Ba3Au4 in No. 71 by r²SCAN -> lattice constant a 4.427 Å, lattice constant b 4.736 Å, lattice constant c 21.24 Å, density 8.948 g/cm³, mean distance to the nearest neighbour 3.090 Å, shortest distance between two atoms 2.792 Å
La5CoSn in No. 123, Ni dopant on a Co site, sublattice concentration 1/4 by r²SCAN -> lattice constant a 5.007 Å, lattice constant c 8.280 Å, mean distance from the doped site to its 8 nearest neighbours 3.015 Å, change in volume per atom 0.349 %
Ti8Al4C3N in No. 10 by r²SCAN -> lattice constant a 5.267 Å, lattice constant b 3.042 Å, lattice constant c 13.64 Å
Ti2CrCo in Fm-3m, Nb substituting for Ti, 1 in 16 by r²SCAN (remark: doubtful) -> lattice constant a 6.032 Å, mean distance from the doped site to its 8 nearest neighbours 2.642 Å, change in volume per atom 0.446 %
La2ScTiO6 in No. 14 by HSE -> lattice constant a 5.644 Å, lattice constant b 5.716 Å, lattice constant c 9.725 Å, density 6.026 g/cm³, mean distance to the nearest neighbour 2.123 Å, β of the conventional cell 124.9 °
NbCuIn2 in No. 123, Ti dopant on a Nb site, sublattice concentration 1/8 by r²SCAN -> lattice constant a 4.232 Å, lattice constant c 4.010 Å, mean distance from the doped site to its 12 nearest neighbours 2.927 Å, change in volume per atom -0.169 %
Cd3STe2 in No. 156, Bi dopant on a S site, sublattice concentration 1/4 by r²SCAN -> lattice constant a 4.551 Å, lattice constant c 10.97 Å, mean distance from the doped site to its 4 nearest neighbours 2.896 Å, change in volume per atom 3.255 %
Li2SnGeS4 in No. 8, Ga dopant on a Sn site, sublattice concentration 1/4 by r²SCAN -> lattice constant a 8.530 Å, lattice constant b 9.064 Å, lattice constant c 5.969 Å, mean distance from the doped site to its 4 nearest neighbours 2.549 Å, change in volume per atom -0.133 %